r²SCAN+rVV10 gives Cl6F2Sr (space group No. 2) a smallest chlorine–chlorine separation d_min of 2.01 Å and a NN Sr–F separation of 2.41 Å.